Simulation summary

KPbRhBr6 [P-31c, no. 163] by r2SCAN+rVV10 → Bader partial charge averaged over K sites 0.85 e, Bader partial charge averaged over Pb sites 1.20 e, Bader partial charge averaged over Rh sites 0.76 e, Bader partial charge averaged over Br sites -0.47 e
RhAl4 [C2/c, no. 15] by r²SCAN → Bader partial charge averaged over Rh sites -4.75 e, Bader partial charge averaged over Al sites 1.19 e
YMg2Ag2 [I4/mmm] by r²SCAN → Bader partial charge averaged over Y sites 1.71 e, Bader partial charge averaged over Mg sites 1.37 e, Bader partial charge averaged over Ag sites -2.23 e
C20H14CdO10 [P-1, no. 2] by r2SCAN+rVV10 → Bader partial charge averaged over Cd sites 1.44 e, Bader partial charge averaged over H sites 0.26 e, Bader partial charge averaged over C sites 0.37 e, Bader partial charge averaged over O sites -1.24 e
CaRh2Al2 [P4/mbm, no. 127] by r²SCAN → Bader partial charge averaged over Ca sites 1.26 e, Bader partial charge averaged over Rh sites -2.23 e, Bader partial charge averaged over Al sites 1.60 e
Mg8RhPd2 [C2/m, no. 12] by r²SCAN → Bader partial charge averaged over Mg sites 1.45 e, Bader partial charge averaged over Rh sites -4.57 e, Bader partial charge averaged over Pd sites -3.51 e
WFe2Ni6 [C2/m] by r²SCAN → Bader partial charge averaged over W sites 0.62 e, Bader partial charge averaged over Fe sites 0.30 e, Bader partial charge averaged over Ni sites -0.20 e
Ti8O13 [R-3, no. 148] by r2SCAN+U → Bader partial charge averaged over Ti sites 2.13 e, Bader partial charge averaged over O sites -1.31 e
zinc monoxide (ZnO) [P3m1, no. 156] by r²SCAN → Bader partial charge averaged over Zn sites 1.28 e, Bader partial charge averaged over O sites -1.28 e
Y3ZnGa3Ge2 [P-62m, no. 189] by r²SCAN → Bader partial charge averaged over Y sites 1.57 e, Bader partial charge averaged over Zn sites -0.45 e, Bader partial charge averaged over Ga sites -0.42 e, Bader partial charge averaged over Ge sites -1.50 e
La2BiRhO6 [P21/c, no. 14] by r²SCAN → Bader partial charge averaged over La sites 2.14 e, Bader partial charge averaged over Bi sites 1.86 e, Bader partial charge averaged over Rh sites 1.32 e, Bader partial charge averaged over O sites -1.24 e
Mn13Cr3O32 [C2/m, no. 12] by r2SCAN+U → Bader partial charge averaged over Mn sites 1.99 e, Bader partial charge averaged over Cr sites 2.06 e, Bader partial charge averaged over O sites -1.00 e
tetragonal germanium monoarsenide by r²SCAN → Bader partial charge averaged over Ge sites 0.41 e, Bader partial charge averaged over As sites -0.41 e
HfMnAl5 [P4/mmm, no. 123] by r²SCAN → Bader partial charge averaged over Hf sites 0.98 e, Bader partial charge averaged over Mn sites -2.63 e, Bader partial charge averaged over Al sites 0.33 e
Sc4AgAl3 [I4/mmm, no. 139] by r²SCAN → Bader partial charge averaged over Sc sites 1.38 e, Bader partial charge averaged over Ag sites -1.43 e, Bader partial charge averaged over Al sites -1.36 e
YNi4Au [F-43m, no. 216] by r²SCAN → Bader partial charge averaged over Y sites 1.69 e, Bader partial charge averaged over Ni sites -0.24 e, Bader partial charge averaged over Au sites -0.72 e
Fe3Ni3Ga2 [Pmmm, no. 47] by r²SCAN → Bader partial charge averaged over Fe sites 0.25 e, Bader partial charge averaged over Ni sites -0.36 e, Bader partial charge averaged over Ga sites 0.17 e
Sc3N2 [P-3m1, no. 164] by r²SCAN → Bader partial charge averaged over Sc sites 1.55 e, Bader partial charge averaged over N sites -1.99 e
CaAu5Ge2 [Immm, no. 71] by r²SCAN → Bader partial charge averaged over Ca sites 1.51 e, Bader partial charge averaged over Au sites -0.44 e, Bader partial charge averaged over Ge sites 0.36 e
VFe3Al2 [Cmmm] by r²SCAN → Bader partial charge averaged over V sites 0.92 e, Bader partial charge averaged over Fe sites -1.40 e, Bader partial charge averaged over Al sites 1.63 e
La4GeN2 [Cmcm, no. 63] by r²SCAN → Bader partial charge averaged over La sites 1.38 e, Bader partial charge averaged over Ge sites -1.91 e, Bader partial charge averaged over N sites -1.81 e
WCo2Ni [I4/mmm, no. 139] by r²SCAN → Bader partial charge averaged over W sites 0.69 e, Bader partial charge averaged over Co sites -0.20 e, Bader partial charge averaged over Ni sites -0.29 e
MnIrPt14 [Amm2] by r²SCAN → Bader partial charge averaged over Mn sites 1.12 e, Bader partial charge averaged over Ir sites -0.01 e, Bader partial charge averaged over Pt sites -0.08 e
Yb3ScO6 [R-3, no. 148] by r²SCAN → Bader partial charge averaged over Yb sites 2.13 e, Bader partial charge averaged over Sc sites 2.09 e, Bader partial charge averaged over O sites -1.41 e
CrPuS3 [Pnma, no. 62] by r²SCAN → Bader partial charge averaged over Cr sites 1.39 e, Bader partial charge averaged over Pu sites 1.82 e, Bader partial charge averaged over S sites -1.07 e
Ba6AgI5 [C2/m, no. 12] by r2SCAN+rVV10 → Bader partial charge averaged over Ag sites -1.97 e, Bader partial charge averaged over Ba sites 1.18 e, Bader partial charge averaged over I sites -1.02 e
Sc3ZrB8 [P6/mmm, no. 191] by r²SCAN → Bader partial charge averaged over Sc sites 1.60 e, Bader partial charge averaged over Zr sites 1.66 e, Bader partial charge averaged over B sites -0.81 e
Na3PdCr2Se6 [C2/m, no. 12] by r²SCAN → Bader partial charge averaged over Na sites 0.85 e, Bader partial charge averaged over Pd sites 0.38 e, Bader partial charge averaged over Cr sites 1.29 e, Bader partial charge averaged over Se sites -0.92 e
HfZrTiNiPd3As4 [Pm, no. 6] by r²SCAN → Bader partial charge averaged over Hf sites 1.70 e, Bader partial charge averaged over Zr sites 1.73 e, Bader partial charge averaged over Ti sites 1.44 e, Bader partial charge averaged over Ni sites -0.16 e, Bader partial charge averaged over Pd sites -0.47 e, Bader partial charge averaged over As sites -0.82 e
zinc diarsenide (ZnAs2) [I4122, no. 98] by r²SCAN → Bader partial charge averaged over Zn sites 0.62 e, Bader partial charge averaged over As sites -0.31 e
MgTi8S16 [P-3m1, no. 164] by r2SCAN+rVV10 → Bader partial charge averaged over Mg sites 1.71 e, Bader partial charge averaged over Ti sites 1.82 e, Bader partial charge averaged over S sites -1.02 e
Tl2CoI4 [P21/m, no. 11] by r2SCAN+U+rVV10 → Bader partial charge averaged over Tl sites 0.63 e, Bader partial charge averaged over Co sites 0.87 e, Bader partial charge averaged over I sites -0.53 e